DFT results

| crystal | symmetry | system | expt. | method | remark | result |
|---|---|---|---|---|---|---|
| RuZnGaAl | No. 216 | - | - | MACE-MPA-0 (machine-learned potential) | - | ΔEf -0.1 eV per atom |
| AuGeTaO5 | No. 15 | constrained to the AgGeTaO5 lattice | - | r2SCAN | - | theoretical E_gap 1.3 eV |
| Al2P2Se5S | No. 8 | - | - | PET-OMAD-S+D3(BJ) (machine-learned potential) | - | Voigt–Reuss–Hill shear modulus 12.04 GPa; E_VRH 31.65 GPa; highest Γ-point phonon frequency of the simulation cell 446.4 cm⁻¹; energy of mixing ΔE_mix (reference states: AlPSe3 and AlPS3, both in space group C2/m) 30.54 meV/atom; isotropic Poisson ratio (VRH) 0.315 |
| CaLa2VO6 | No. 148 | - | - | PET-OMat-S (machine-learned potential) | without LO-TO splitting | ω_max(Γ) 626 cm⁻¹ |
| Na2RuBr6 | No. 225 | - | - | SevenNet-l3i5 (machine-learned potential) | without LO-TO splitting | ω_max(Γ) 233 cm⁻¹ |
| Mg2SnHg3Se3Te3 | Cm | - | - | r2SCAN | doubtful: two programs disagree under PBEsol | hole effective mass mh* harmonically averaged over directions 0.508 m0 |
| Ga2SiTe | I-42d | - | - | TM | - | ΔEf -0.1 eV per atom |
| Fe3Al | Fm-3m | - | - | PBEsol+DMFT | - | maximum long-time d-shell magnetic moment in the paramagnetic phase 2.209 Bohr magnetons; largest unscreened (instantaneous) d-shell local moment 2.537 Bohr magnetons |
| LiNiBr4 | No. 82 | - | - | HSE06 | not the ground state; without LO-TO splitting | ω_max(Γ) 294 cm⁻¹ |
| WNbS4 | No. 187 | - | - | rVV10 | - | frequency of the lowest Γ-point optical mode (negative values denote imaginary frequencies) 23.34 cm⁻¹ |
| PtNiGeSi | Pmm2 | at 2.5 GPa | - | HSEsol | - | density of states within about 0.2 eV of the Fermi energy 0.165 states/eV per atom; mean magnitude of the group velocity on the Fermi surface 8.091 10⁵ m/s |
| Ru5Al | No. 187 | - | - | PBEsol | - | basal-plane resistivity due to electron-phonon scattering at 300 K 9.174 μΩ cm; ρc (phonon-limited, 300 K) 34.76 μΩ cm; λep 0.354; 300 K electron mean free path 7.139 nm |
| MgSc2B6 | No. 191 | - | - | PBEsol | - | frequency of the lowest Γ-point optical mode (negative values denote imaginary frequencies) 271.1 cm⁻¹; basal-plane resistivity due to electron-phonon scattering at 300 K 24.80 μΩ cm; ρc (phonon-limited, 300 K) 7.946 μΩ cm; λep 0.301; 300 K electron mean free path 12.50 nm |
| ScMoV4 | F-43m | on the lattice of ScMoCr4 | - | HISS | - | frequency of the lowest Γ-point optical mode (negative values denote imaginary frequencies) -135.1 cm⁻¹ |
| ordered Ge2.5Si0.5N4 | No. 216 | - | - | PET-OMat-S (machine-learned potential) | - | mean atomic volume 10 Å^3/atom |
| HgSc4Sb4S | R3m | - | - | mBEEF | - | ΔEf -0.5 eV per atom |
| ordered AlP0.25As0.75 | No. 38 | - | - | GFN1-xTB (tight binding) | - | bulk modulus K 69 GPa |
| La2Zn2AsSbO2 | P4mm | +0.8% biaxial strain in the (001) plane | - | AM05 | - | mean atomic volume 20 Å^3/atom |
| Sc4As3Se | No. 221 | - | - | LDA | without LO-TO splitting | ω_max(Γ) 266 cm⁻¹ |
| BaGe3Si | No. 107 | - | - | PET-MAD-S 1.6 (machine-learned potential) | doubtful: it relaxed to a cell whose proportions differ from the given one's by over 8% | ΔEf -0.2 eV per atom |
| CuAgIn2S4 | I-4 | - | - | PET-OMAD-S (machine-learned potential) | - | mean atomic volume 22 Å^3/atom |
| NaAgLi2ZrO4 | No. 8 | - | - | SG4 | - | conduction-band effective mass 0.57 m0 |
| CdHg4Se3Te2 | No. 44 | (001) in-plane biaxial strain of +1.6%, no out-of-plane cell relaxation | - | Stillinger-Weber (force field) | - | E_strain 4.892 meV/atom; mean in-plane normal stress in the tension-positive convention 1.577 GPa |
| AsGaO2S | No. 99 | - | - | MACE-MPA-0 (machine-learned potential) | without LO-TO splitting | ω_max(Γ) 555 cm⁻¹ |
| wurtzite silicon carbide | - | -1.2% strain applied along the [1-100] axis | unstrained SiC (3C, F-43m): smallest direct gap 6.0 eV (298 K) | evGW0@r2SCAN | - | theoretical lowest direct bandgap 5.264 eV |
| Sc2Mn2Ni3Ru | No. 69 | - | - | HSE06 | - | theoretical E_gap 0.0 eV |
| Hf2NbGa | No. 123 | - | - | MS-B86bl | - | ΔEf -0.3 eV per atom |
| double perovskite NaLa2TaO6 | - | -2.4% isotropic strain within the (010) plane | - | PBEsol | - | static relative permittivity 25 |
| IGZO (InGaZnO4) | No. 160 | under 2.5 GPa | - | LDA | - | mean atomic volume 11 Å^3/atom |
| CaAl2Te4 | No. 125 | - | - | r2SCAN | - | frequency of the lowest Γ-point optical mode (negative values denote imaginary frequencies) 42.88 cm⁻¹; average electronic part of the relative permittivity 6.960; directionally averaged long-wavelength refractive index 2.638 |
| Y2ScInN4 | No. 65 | -2.4% isotropic strain within the (001) plane | - | HSE06 | - | theoretical E_gap 1.8 eV |
| CsRbThPbS4 | No. 10 | - | - | mBEEF | - | ΔEf -1.6 eV per atom |